With GGA-PBEsol, we obtain for rock-salt barium monotelluride (-1% (001) biaxial strain) a calculated band gap of 1.36 eV.